DFT results

Zr2Ti4TaMoGe4 in No. 107 by HSE06 → atomic volume 16.7 A^3/atom
SrHf3As4 in No. 194, Ti_Hf (site 2 of 2), substituted fraction x = 1/18 by PBEsol → electronic density of states near the Fermi level (within about 0.4 eV) 0.368 states/eV per atom
Hf3TiMo8 in No. 115 by PET-OMat-S (machine-learned potential) → G_Hill 59.72 GPa, isotropic Young's modulus in the Voigt–Reuss–Hill (VRH) scheme 162.7 GPa, second-order elastic constant C11 281.2 GPa, second-order elastic constant C12 144.5 GPa, second-order elastic constant C13 164.1 GPa, second-order elastic constant C33 261.8 GPa
wolframite-type nickel molybdate, Sb_Ni, substituted fraction x = 1/4 by PBEsol+DMFT → largest persistent d-electron local moment in the paramagnet 1.837 μB, largest instantaneous d-shell magnetic moment 1.891 μB
HfRh6Al5 in No. 12 by r²SCAN → a-axis length 4.246 angstrom, cell parameter along the b axis 12.73 angstrom, cell parameter along the c axis 6.190 angstrom
CrCo3 in Pm-3m, Nb substituting for Cr, 1 in 8 by r²SCAN (remark: doubtful) → electronic density of states near the Fermi level (within about 0.4 eV) 0.956 states/eV per atom, spin polarization ratio near the Fermi energy -12.95 %, total spin magnetic moment of the cell 38.94 μB, largest local spin magnetic moment μ_spin 2.990 μB
brookite (titanium dioxide), (010) face, 13.8 Å thick film by PBEsol → E_vac − E_CBM 5.48 eV [lab value: TiO2 (rutile, P42/mnm): electron affinity 3.9 eV (approximate)]
NaBa3RuO6 in No. 167, K_Ba, substituted fraction x = 1/12 by PBEsol (remark: not the ground state) → total spin magnetic moment of the cell 11 μB, largest local spin magnetic moment μ_spin 1.466 μB
B3NPAs in No. 8, (010) face, 5.9 Å thick film by HSE06 → ionization potential (IP) 6.14 eV
In10Sn4Bi in I4/m, Si substituting for In (8-fold site), 1 in 20 by LDA (remark: doubtful: it includes the strain energy of another functional's geometry) → substitution energy E_sub 0.91 eV
FeNi2 in No. 189 by BEEF-vdW → electronic density of states near the Fermi level (within about 0.4 eV) 0.948 states/eV per atom, spin polarization ratio near the Fermi energy -52.67 %, largest local spin magnetic moment μ_spin 2.714 μB
Sr4Rh2Au2CN in No. 139 by SCAN (remark: doubtful: it includes the strain energy of another functional's geometry) → formation enthalpy -0.67 eV per atom
V10Mo in No. 12, (100) face, 10.6 Å thick film by r²SCAN → surface energy 2.90 J/m2
Hf6InN in No. 148 by r²SCAN → electronic density of states near the Fermi level (within about 0.2 eV) 0.725 states/eV per atom
B-type yttrium oxide, Ba_Y (site 2 of 3), substituted fraction x = 1/12 by r²SCAN → substitution energy E_sub 5.51 eV
TlNbOF4 in No. 5, (100) face, 13.9 Å thick film by HSE06 → ionization potential (IP) 8.72 eV
Y2S2Se in No. 71 by HISS → calculated widest band gap in the vicinity of the Fermi level 3.273 eV, calculated E_gap (HOMO-LUMO) 3.273 eV
La5YP2S4 in No. 1 by PET-MAD-S 1.6 (machine-learned potential) → formation enthalpy -2.26 eV per atom
CaV2O6 in C2/m, Ge substituting for O (site 3 of 3), 1 in 18 by PBEsol → total spin magnetic moment of the cell 3.999 μB
MgLa2NbO6 in No. 148 by PBEsol+DMFT → largest persistent d-electron local moment in the paramagnet 0.774 μB, largest instantaneous d-shell magnetic moment 1.468 μB
WSSe in Pnnm, sheet, 2 layers by sX-LDA → E_vac − E_CBM 3.99 eV
hexagonal Ni3Sn, Li_Sn, substituted fraction x = 1/6 by PET-OMat-S (machine-learned potential) → substitution energy E_sub 0.99 eV
Cu2MoBr6 in R-3, sheet, 2 layers by TM → net magnetic moment μ 0.22 μB per atom
PtSbAs in P21/c, (110) surface, 8.8 Å film by r²SCAN → surface energy 1.23 J/m2